Calculated properties

compound & case & functional & remark & shortest distance from the molecule's C to the surface's Ru [Å] & height of the precursor's Ru above the undisturbed layer's top heavy atom [Å] & net Bader charge of the adsorbed molecule [e] \\
\hline
Ru(0001) (clean surface) & bis(acetylacetonato)dicarbonylruthenium adsorbed on a full inhibitor layer of acetylacetone (enol) (bound by Hacac → C5H7O2* + ½ H2; 2.5 per nm²), 1.57 nm² surface unit cell & r²SCAN+rVV10 & the adsorbed precursor has a lower state, perhaps behind a barrier; the inhibitors move aside, over an unknown barrier & 1.95 & -3.2 & -1.42 \\